## wurtzite GaN [P63mc], interstitial O, neutral, averaged over directions
PBEsol (partly with r²SCAN force constants) + T-matrix and Boltzmann transport results
remark: the same calculation in r2SCAN missed its lab check; rough, as an atom is too loosely held to be harmonic
κL at 300 K with 1 × 10¹⁷ defects/cm³: 224 W/mK
lattice component of the thermal conductivity at 300 K with 1 × 10¹⁸ defects per cm³: 217 W/mK
lattice heat conductivity for 1 × 10¹⁹ defects per cubic centimeter at 300 K: 180 W/mK
300 K lattice thermal conductivity at a defect density of 1E20 cm-3: 93.8 W/mK
lattice thermal conductivity at 300 K for a defect concentration of 1 × 10²¹ cm⁻³: 29.8 W/mK